Calculated properties

crystal & symmetry & case & functional & remark & single-band carrier concentration at 295 K from the absolute value of the mean RH [×10²² cm⁻³] & carrier Hall mobility normalised to a mean free path of 1 nm at 295 K [cm2/V·s] \\
\hline
SrSn4 & Cmcm & r2SCAN structure, axes a < c < b & r²SCAN+SOC + Boltzmann transport with a constant mean free path & the same calculation in r2SCAN missed its lab check & 9.35 & 0.416 \\